Simulation summary

PBEsol gives monoclinic GaAl₂PSb₂ (Cm) a longitudinal speed of sound in a polycrystal of 5.025 km/s, a transverse speed of sound in a polycrystal of 2.837 km/s and an elastic Debye temperature of 318.2 K.
PBEsol gives monoclinic Hf₄ZrTiN₄O₆ (Cm) an energy of formation of -2.68 eV/atom.
HSE06 predicts that the (100) surface of tetragonal MnCo₃ (I4/mmm) (5.2 Å film) has a calculated band gap of 0.00 eV.
MACE-MPA-0 (machine-learned potential) predicts that ScCoGe (P-62m) has an energy of formation of -0.69 eV/atom.
r²SCAN gives the (110) surface of CsVSe3 (C2221) (12.9 Å film) a mean distance to the nearest neighbour of 2.599 Å, a distance between the film's outermost nuclei of 10.66 Å and a shortest distance between two atoms of 2.292 Å.
PBEsol gives the (110) surface of Sc5Ir4In (P4/mmm) (4.4 Å film) a calculated band gap of 0.00 eV.
HSE06 predicts that ReO3-type ScF₃ has a calculated widest gap near the Fermi level of 8.782 eV and a calculated gap between filled and empty levels of 8.782 eV.
r²SCAN predicts that orthorhombic Pd₃As₂ (Ibam) has an energy of formation of -0.36 eV/atom.
PBE0 gives Pd substituting for V in zircon-type LuVO4 (I41/amd) (1 in 6) a calculated gap between filled and empty levels of 2.755 eV, a net spin moment of the cell of 1 μB and a largest spin moment on one atom of 0.282 μB.
HSEsol predicts that the (110) surface of tetragonal Mg₄NbPd₅ (P4/mmm) (8.3 Å film) has a calculated band gap of 0.00 eV.
N12 gives the neutral V_Cl defect (site 1 of 2) in tetragonal Cs₂NiCl₅ (I4mm) (32-atom cell) a calculated gap between filled and empty levels of 0.018 eV.
r²SCAN gives monoclinic Ga₈Al₄As₂BiSb₉ (Pm) (close pair) a shortest distance between the two Bi atoms of 4.306 Å.